(0001) face of beta-Si3N4 bearing 6.0 NH2 and 6.0 NH species per square nanometre, surface N atom (bonded to 2 Si, and to Hf of the adsorbate; 1.5 Å below the adsorbate-free surface's top heavy atom) beside the adsorbed product of the step N-H* + N-HfCl3* → (N)2HfCl2* + HCl (earlier: HfCl4 binds at N-H and loses Cl as HCl), θ = 0.67 nm⁻² | r²SCAN on r²SCAN+rVV10 geometries (remark: the product may have lower forms) | ground-state partial charge on N from Bader analysis -2.12 e | N Bader charge (core-hole state, incl. hole charge) -1.62 e
wurtzite AlN, C_{Al}, in the q = +1 charge state | DFT-r2SCAN | average net Bader charge of 4 nitrogen atoms at a distance of 1.6 Å from the defect centre -1.86 e | average net Bader charge of 6 aluminum atoms at a distance of 3.0 Å from the defect centre 2.39 e | average net Bader charge of 6 aluminum atoms at a distance of 3.1 Å from the defect centre 2.39 e
hydroxylated (-111) face of monoclinic-phase HfO2 bearing 2.3 terminal and 2.3 bridging OH groups per square nanometer, N atom (bonded to N and O) of intact adsorbed N2O, θ = 0.76 nm⁻² | r²SCAN on r²SCAN+rVV10 geometries | ground-state partial charge on N from Bader analysis -0.08 e